Computed values

Sn4SSe3 (Cc) by optB88-vdW (remark: doubtful: it includes the strain energy of another functional's geometry) -> formation energy -0.56 eV/atom
Ag2FeF5 (#141) by PBE+U -> formation energy -1.85 eV/atom